First-principles data

monoclinic HfO2 [P21/c], Sn on Hf's site next to interstitial O, charge -1, spin 1/2, about C1 symmetry, nucleus: Hf with 7 O at 2.04 to 2.25 Å, 3.19 Å from the atom with the most spin; hybrid DFT (HSE06) (remark: this charge is never the stable one; the isotropic part lacks core polarization); hafnium-177 hyperfine interaction tensor eigenvalue closest to zero -10.1 MHz; principal component of A(¹⁷⁷Hf) with the second-largest magnitude -10.3 MHz; largest-magnitude principal value of the ¹⁷⁷Hf hyperfine tensor -11.3 MHz